Simulation summary

1. bare Cu(111), surface Cu atom (bonded to 9 Cu, and to O of the adsorbate; 0.1 Å above the adsorbate-free surface's top heavy atom; one of 2 alike) beside intact adsorbed MoO2Cl2, coverage 1.14 per nm²: RPBE ΔSCF on r2SCAN+rVV10 geometries (remark: its lab check passed, but had no case like this; partly dissociated, with a bond stretched by over 18%; at best metastable, as a reacted form is lower) BE(Cu 2p3/2) relative to the Fermi edge with single-line experimental calibration 932.56 eV, Cu 2p3/2 binding energy shift relative to the substrate peak -0.25 eV